Compound, Symmetry, Case, Theory, Remark, Calculated band gap E_g [eV], measured
CoPt₅Ni₂, "I4/mmm, #139", -, r²SCAN, -, 0.00, -
orthorhombic perovskite lanthanum yttrium oxide, -, -, r2SCAN+D3(BJ)-ATM, -, 4.98, -
Ag₂ZnGeS₄, "Pc, #7", on the lattice of Ag2ZnSiS4, HSE06, -, 2.37, "unstrained Ag2ZnGeS4 (tetragonal, I-42m): band gap 2.5 eV"
BaCdPt₂Ga, "I4̄m2, #119", -, HSEsol, -, 0.00, -
Y₂Sc₂AlN₅, "R3m, #160", -, rev-vdW-DF2, -, 0.15, -
GaAl₅N₃P₃, "P3m1, #156", -, HSEsol, -, 0.16, -
MoSnO₄, "P2₁3, #198", +3% biaxial strain in the (001) plane, DD-RSH-CAM, -, 4.95, -
BeCdSnSiP₄, "I4̄, #82", -, HSE06, -, 1.52, -
W2CoCu, Pmm2, on the lattice of W2CoPt, HSE06, -, 0.00, -
CdZn₃S₃Te, "Cm, #8", -, LDA, doubtful: the gap is so narrow that the bands may be crossed or inverted, 0.06, -
SrPb₂Br₅Cl, "Cm, #8", on the lattice of CaPb2Br5Cl, HSE06, -, 4.30, -
NiZnAs, F-43m, -, LDA, -, 0.00, -